Computed values

Calculations on RhBi<sub>2</sub>Te<sub>3</sub>Cl<sub>3</sub> (space group P31m) with r2SCAN+rVV10 yield a ρ of 6.10 g/cc, a signed distance to the hull of all other phases (positive above) of 111 meV atom⁻¹ and a crystal binding energy relative to isolated atoms of 3.14 eV/atom.

In experiments on CaO2H2 (P-3m1), the formation enthalpy is -986.59 kJ/mol, or -2.0451 eV/atom (298 K). Calculations on portlandite (CaO<sub>2</sub>H<sub>2</sub>) with DFT-HSE06 yield a ΔH<sub>f</sub> of -1.9 eV/atom.